Simulation summary

- SiGe (F-43m) with Sb on 3.12% of the Ge sites (7.3×10²⁰ cm⁻³), ordered alloy, periodic array of neutral dopants, at the undoped r2SCAN lattice, no spin-orbit coupling: TASK on r2SCAN geometries (remark: not checked against measurements) EF − E_CBM of the pure host at equal electron concentration with a homogeneous compensating background charge 0.239 eV
- 4H-SiC (P63mc) with As on 1.56% of the C sites (7.6×10²⁰ cm⁻³), periodic array of neutral dopants, site beside 4 Si (hexagonal), at the undoped r2SCAN lattice, site symmetry 3m, no spin-orbit coupling: TASK on r2SCAN geometries (remark: not checked against measurements; another form is close in energy, and other methods may prefer it; the Fermi level is uncertain) EF − EC 0.350 eV